formula & space group & system & method & remark & result \\
\hline
TaCo2Al5 & I4/mmm, no. 139 & neutral Co vacancy (V_Co), 40-atom cell & r2SCAN+rVV10 & - & electronic DOS in a window of about ±0.4 eV centered on the Fermi energy 0.280 states/eV per atom \\
SrGaBi & Pnma, no. 62 & neutral Bi vacancy (V_Bi), 24-atom cell & optB88-vdW & - & electronic DOS in a window of about ±0.4 eV centered on the Fermi energy 0.290 states/eV per atom \\
A15 Ta3Au & - & - & vdW-DF3-opt2 & - & electronic DOS in a window of about ±0.4 eV centered on the Fermi energy 1.122 states/eV per atom \\
La3Pd4Ge4 & C2/m, no. 12 & Bi replacing Ge (Bi_Ge) (5-fold site), 1 in 12 & HSE06 & - & electronic DOS in a window of about ±0.4 eV centered on the Fermi energy 0.486 states/eV per atom \\
NbVAu & Cmmm, no. 65 & - & GGA-PBEsol & - & electronic DOS in a window of about ±0.4 eV centered on the Fermi energy 0.761 states/eV per atom; GH 63.07 GPa; VRH-averaged elastic modulus E 171.0 GPa; max. Γ phonon freq. (computed cell) 273.2 cm⁻¹; Nb2Au–V2Au mixing energy (Fmmm endmembers as reference) 21.41 meV per atom; Poisson's ratio (Voigt–Reuss–Hill average) 0.355 \\
Hf3Co2Ga4 & P3, no. 143 & neutral Hf antisite on the Ga site (Hf_Ga) (12-fold site), 27-atom cell & GGA-PBEsol & - & electronic DOS in a window of about ±0.4 eV centered on the Fermi energy 0.499 states/eV per atom \\
Na3N & Pm-3m & C substituting for N, 1 in 8 & rMS-RPBEl & doubtful: the cell isn't fully relaxed & electronic DOS in a window of about ±0.4 eV centered on the Fermi energy 0.649 states/eV per atom \\
CaLa2SnN & P2/m, no. 10 & Ti replacing Sn (Ti_Sn), 1 in 6 & GGA-PBEsol & - & electronic DOS in a window of about ±0.4 eV centered on the Fermi energy 0.557 states/eV per atom; spin polarisation near the Fermi level -2.72 %; net spin magnetization integrated over the cell 5.005 μB; largest single-site spin moment (m_max) 2.416 μB \\